First-principles data

Compound	Symmetry	Theory	Remark	Formation enthalpy [eV atom⁻¹]
Ga2SeS	P3m1	r2SCAN meta-GGA	doubtful: it includes the strain energy of another functional's geometry	-0.72
As2MoNb	Imm2, orthorhombic	PET-OMat-S (machine-learned potential)	-	-0.42